GaP, H–N defect pair (H_i–N_P), charge 0, spin 1/2, about C3v symmetry, nucleus: P with 4 Ga at 2.35 to 2.36 Å, 5.81 Å from the atom with the most spin, mean of 3 alike by DD-PBE0 on HSE06 geometries (remark: the isotropic part lacks core polarization) => ³¹P isotropic hyperfine interaction a_iso 58.7 MHz, dipolar ³¹P hyperfine coupling T (A∥ = A_iso + 2T) 6.04 MHz